First-principles data

MS0 run on Ti₃HfSe₈ in P1 (remark: doubtful: it includes the strain energy of another functional's geometry) finished: E_mix (ref. HfSe₂ and TiSe₂, both Pca21) = 6.851 meV atom⁻¹
PBEsol run on TiHfSe₄ in Pc finished: E_mix (ref. HfSe₂ and TiSe₂, both Pca21) = 11.02 meV atom⁻¹